Calculated properties

| Formula | Space group | Functional | Result |
|---|---|---|---|
| orthorhombic GaHf2Ir5 | Pbam | DFT-r2SCAN | ħω_p 2.41 eV; rms electron group velocity at EF 2.56 ×10⁵ m/s; resistivity–mean free path product (ρλ) 26.8 ×10⁻¹⁶ Ω m²; lowest plasma frequency ωp 2.18 eV; maximum plasma frequency 2.57 eV; ρλ product along the best axis 22.1 ×10⁻¹⁶ Ω m² |
| cubic O3SiYb | Pm-3m | DFT-r2SCAN | ħω_p 1.24 eV; rms electron group velocity at EF 1.67 ×10⁵ m/s; resistivity–mean free path product (ρλ) 135 ×10⁻¹⁶ Ω m² |
| La3Co2Ge4 | C2/m | DFT-r2SCAN | ħω_p 2.01 eV; rms electron group velocity at EF 2.48 ×10⁵ m/s; resistivity–mean free path product (ρλ) 33.0 ×10⁻¹⁶ Ω m²; lowest plasma frequency ωp 1.61 eV; maximum plasma frequency 2.23 eV; ρλ product along the best axis 27.7 ×10⁻¹⁶ Ω m² |
| orthorhombic GeHoIr | Pnma | DFT-r2SCAN | ħω_p 2.73 eV; rms electron group velocity at EF 4.15 ×10⁵ m/s; resistivity–mean free path product (ρλ) 29.1 ×10⁻¹⁶ Ω m²; lowest plasma frequency ωp 2.20 eV; maximum plasma frequency 3.01 eV; ρλ product along the best axis 22.4 ×10⁻¹⁶ Ω m² |
| monoclinic Ag2Cl4I | C2/m | r2SCAN+rVV10 | ħω_p 1.22 eV; rms electron group velocity at EF 1.49 ×10⁵ m/s; resistivity–mean free path product (ρλ) 55.2 ×10⁻¹⁶ Ω m²; lowest plasma frequency ωp 0.42 eV; maximum plasma frequency 1.99 eV; ρλ product along the best axis 21.6 ×10⁻¹⁶ Ω m² |
| orthorhombic Cu6Pt6Y | Immm | DFT-r2SCAN | ħω_p 3.97 eV; rms electron group velocity at EF 5.30 ×10⁵ m/s; resistivity–mean free path product (ρλ) 17.5 ×10⁻¹⁶ Ω m²; lowest plasma frequency ωp 3.47 eV; maximum plasma frequency 4.32 eV; ρλ product along the best axis 14.8 ×10⁻¹⁶ Ω m² |
| monoclinic B4MnMo3 | Pm | DFT-r2SCAN | ħω_p 2.60 eV; rms electron group velocity at EF 2.72 ×10⁵ m/s; resistivity–mean free path product (ρλ) 21.2 ×10⁻¹⁶ Ω m²; lowest plasma frequency ωp 2.34 eV; maximum plasma frequency 2.87 eV; ρλ product along the best axis 17.7 ×10⁻¹⁶ Ω m² |
| tetragonal Au4Ba2BiSb3 | P-4m2 | r2SCAN+rVV10 | ħω_p 4.19 eV; rms electron group velocity at EF 6.80 ×10⁵ m/s; resistivity–mean free path product (ρλ) 20.6 ×10⁻¹⁶ Ω m²; lowest plasma frequency ωp 2.55 eV; maximum plasma frequency 4.81 eV; ρλ product along the best axis 16.0 ×10⁻¹⁶ Ω m² |
| monoclinic Co3FO5 | P2/m | r2SCAN+U | ħω_p 1.40 eV; rms electron group velocity at EF 1.64 ×10⁵ m/s; resistivity–mean free path product (ρλ) 45.2 ×10⁻¹⁶ Ω m²; lowest plasma frequency ωp 1.06 eV; maximum plasma frequency 1.77 eV; ρλ product along the best axis 33.7 ×10⁻¹⁶ Ω m² |
| monoclinic AlFe4Y4 | C2/m | DFT-r2SCAN | ħω_p 1.36 eV; rms electron group velocity at EF 1.79 ×10⁵ m/s; resistivity–mean free path product (ρλ) 53.3 ×10⁻¹⁶ Ω m²; lowest plasma frequency ωp 1.14 eV; maximum plasma frequency 1.45 eV; ρλ product along the best axis 46.8 ×10⁻¹⁶ Ω m² |
| hexagonal GaPt2Zr | P63/mmc | DFT-r2SCAN | ħω_p 4.34 eV; rms electron group velocity at EF 4.80 ×10⁵ m/s; resistivity–mean free path product (ρλ) 14.1 ×10⁻¹⁶ Ω m²; lowest plasma frequency ωp 3.16 eV; maximum plasma frequency 4.83 eV; ρλ product along the best axis 12.1 ×10⁻¹⁶ Ω m² |
| monoclinic Mg2N4TaTi | P2/m | DFT-r2SCAN | ħω_p 4.17 eV; rms electron group velocity at EF 5.15 ×10⁵ m/s; resistivity–mean free path product (ρλ) 15.3 ×10⁻¹⁶ Ω m²; lowest plasma frequency ωp 2.91 eV; maximum plasma frequency 4.85 eV; ρλ product along the best axis 11.8 ×10⁻¹⁶ Ω m² |